Ge4 P4 Ru1 (space group #1), +3% biaxial (001) strain at constant perpendicular cell length by PBEsol => lowest Γ-point phonon frequency excluding acoustic modes (imaginary reported as negative) 125.7 cm-1